Mn₈N (space group Fm3̄m) / PBEsol (remark: doubtful) / lowest zone-centre optic mode frequency (negative when imaginary): 117.9 1/cm
Ti₂WO₆ (space group P3̄1m) / PET-OMat-S (machine-learned potential) / lowest zone-centre optic mode frequency (negative when imaginary): -54.03 1/cm
Ga₂In₂STe₃ (space group R3m) / PBEsol / lowest zone-centre optic mode frequency (negative when imaginary): 44.69 1/cm
Ga₂CuRu (space group P4/mmm) / SevenNet-l3i5 (machine-learned potential) (remark: doubtful: it relaxed to a cell whose proportions differ from the given one's by over 8%) / lowest zone-centre optic mode frequency (negative when imaginary): 88.05 1/cm